Computed values

low-density a-InGaZnO4 (ρ = 5.24 g/cm³), O atom (of a hydroxyl; neighbours In at 2.20 Å (which has 6 O), In at 2.22 Å (6 O), In at 2.22 Å (6 O); H at 0.982 Å; 0.98 Å from the defect) at interstitial H (charge +1; as a hydroxyl; nearest metals Zn at 2.4 Å, Zn at 2.4 Å, In at 2.7 Å, In at 2.7 Å and In at 2.7 Å)
functional: r²SCAN with half a core hole
remark: such values missed their lab check; a learned potential made the glass
O K-edge XANES onset shift (same atom, with defect minus without): 2.44 eV
centre-of-gravity shift of the O K-edge absorption spectrum with respect to the same atom in the defect-free cell: 1.97 eV

a-Ga-Zn-O (cation ratio Ga:Zn = 5:1), O atom (of a hydroxyl; neighbours Ga at 2.08 Å (which has 5 O), Ga at 2.10 Å (5 O), Ga at 2.14 Å (5 O); H at 0.970 Å; 0.97 Å from the defect) at interstitial H (charge +1; as a hydroxyl; nearest metals Ga at 2.5 Å, Ga at 2.5 Å, Zn at 2.5 Å, Zn at 2.5 Å and Ga at 2.6 Å)
functional: r²SCAN with half a core hole
remark: such values missed their lab check; a learned potential made the glass; includes a lasting rearrangement of the glass
O K-edge XANES onset shift (same atom, with defect minus without): 1.96 eV
centre-of-gravity shift of the O K-edge absorption spectrum with respect to the same atom in the defect-free cell: 1.23 eV